DFT results

Formula	Space group	Theory	Remark	Formation energy referenced to the C2/m phases of GeAsSe and GePSe [meV/atom]
Ge2AsPSe2	P-1	DFT (r2SCAN)	doubtful: it includes the strain energy of another functional's geometry	3.949